Calculated properties

formula & case & functional & remark & total electron-impact ionization cross section at 15 eV [Å²] & total electron-impact ionization cross section at 20 eV [Å²] & total electron-impact ionization cross section at 30 eV [Å²] & total electron-impact ionization cross section at 50 eV [Å²] & total electron-impact ionization cross section at 70 eV [Å²] & total electron-impact ionization cross section at 100 eV [Å²] \\
\hline
gaseous HfF4(NH3) & name: amminetetrafluorohafnium & binary-encounter-Bethe (BEB) theory on G0W0 levels//ωB97X-D3(BJ) & not checked against measurements & 0.161 & 2.07 & 5.53 & 9.19 & 10.7 & 11.4 \\
gaseous GaF3(C2H4) & name: (ethylene)trifluorogallium & binary-encounter-Bethe (BEB) theory on G0W0 levels//ωB97X-D3(BJ) & not checked against measurements & 0.253 & 2.13 & 5.57 & 9.18 & 10.5 & 11.0 \\
gaseous CF3CN & name: trifluoroacetonitrile & binary-encounter-Bethe (BEB) theory on G0W0 levels//ωB97X-D3(BJ) & not checked against measurements & 0.0761 & 1.04 & 3.33 & 6.02 & 7.14 & 7.63 \\
gaseous NbF5(NH3) & name: amminepentafluoroniobium & binary-encounter-Bethe (BEB) theory on G0W0 levels//ωB97X-D3(BJ) & not checked against measurements & 0.119 & 2.07 & 5.99 & 10.2 & 12.0 & 12.8 \\